Compound; Space group; Theory; Remark; Enthalpy of mixing ΔH_mix from the I-42m end members In4AsSb3 and Al4AsSb3 [meV atom⁻¹]
Al2In2AsSb3; C2; DFT-LDA; doubtful: it includes the strain energy of another functional's geometry; 0.048